HSE06 run on Mg2Pd (Fd-3m), r2SCAN structure finished: mean Fermi velocity vF = 7.28 ×10⁵ m/s
HSE06 run on tetragonal As4 Cl2 Cu4 La5 O4 (I4/mmm), r2SCAN structure finished: mean Fermi velocity vF = 6.12 ×10⁵ m/s
LAK run on TaS3 (C2/m), r2SCAN structure, axes b < c < a (remark: without dispersion, so weakly bound layers or chains may lie too far apart) finished: mean Fermi velocity vF = 5.69 ×10⁵ m/s